Calculated properties

Within DFT (PBEsol), a Zn_Al center (next to 2 Al, 4 B and 8 Fe) in Fe4Al3B2 in P4/mmm, tetragonal (sublattice concentration 1/12) is found to have an energy of substitution of 1.43 eV. Al5P2As3 in Imm2 was studied in DFT (PBEsol), where its V/N equals 21.9 Å³/atom. A neutral v_Sn center in Y2SnN in R-3m, rhombohedral (vs. pure elements, 28 atoms/cell) was studied in r2SCAN meta-GGA, where its energy of formation equals 2.11 eV. Within HSE06 hybrid DFT, Sr substituting for La (next to 2 As, 1 P and 3 Se) in La8As3PSe4 in R-3m (1 in 16) is found to have a density of states N(E) averaged over approximately EF ± 0.4 eV of 0.308 states/eV per atom. A neutral v_Zr center (site 1 of 3) in HfZr3O8 in Cm, monoclinic (36-atom supercell) was studied in r2SCAN meta-GGA (remark: doubtful), where its total spin magnetic moment of the cell equals 4 μ_B and its largest atomic spin magnetic moment equals 0.872 μ_B. Within r2SCAN meta-GGA, a neutral Fr_i center in FrAt (francium astatide) in Pm-3m, cubic (32-atom supercell) (remark: doubtful) is found to have a total spin magnetic moment of the cell of 0.248 μ_B and a largest atomic spin magnetic moment of 0.008 μ_B. A (11-20) slab of CoCuSn4 in R-3m, rhombohedral (8.8 Å thick film) was studied in WC (remark: doubtful: it includes the strain energy of another functional's geometry), where its surface energy equals 0.74 J m-2. Ti2RuAu in P4/mmm was studied in PET-OMat-S (machine-learned potential), where its V/N equals 16.0 Å³/atom.